bilayer of GaSe-type GaInS2 (S-Ga-In-S from the bottom) on GaSe in AbbA CaaC stacking, stacking listed bottom to top, anions in uppercase, layers strained to a common in-plane lattice constant by DFT (LDA) (remark: not checked against measurements) -> stacking energy relative to AbbA BccB 1.69 meV per unit cell, van der Waals gap (distance between facing atomic planes) 3.026 Å, potential step ΔV (upper minus lower vacuum) -376.4 mV, ω_shear (rigid layers) 15.2 cm^-1, rigid-layer breathing mode frequency 26.6 cm^-1
bilayer of GaSe-type GaInS2 (S-Ga-In-S from the bottom) in AbbA CaaC stacking, anion positions in capital letters, lowest atomic plane first by optB86b-vdW (remark: not checked against measurements) -> stacking energy relative to AbbA BccB 3.93 meV per unit cell, van der Waals gap (distance between facing atomic planes) 3.043 Å, potential step ΔV (upper minus lower vacuum) -669.4 mV, ω_shear (rigid layers) 14.9 cm^-1, rigid-layer breathing mode frequency 28.1 cm^-1